crystal	symmetry	method	formation energy per atom [eV/atom]
Be2Ga2Al4O11	C2/c	DFT (r2SCAN)	-2.8
Sc6Ta2C7	Fm-3m	DFT (r2SCAN)	-0.7